crystal & system & functional & remark & d_Si-Si [Å] & shortest Si-Ge bond distance [Å] & maximum bond distance r$_{max}$(Si–Ge) [Å] & r(Si_surf–S_ads) [Å] \\
\hline
clean p(2×2)-reconstructed Si$_{0.5}$Ge$_{0.5}$(100) surface with asymmetric dimers & surface Si atom (bonded to Si and 2 Ge, and to S of the adsorbate; 0.7 Å below the adsorbate-free surface's top heavy atom) beside intact adsorbed H2S, coverage = 0.82/nm2 & r2SCAN+rVV10 & one random arrangement of the alloy; at best metastable, as a reacted form is lower & 2.34 & 2.40 & 2.51 & 2.37 \\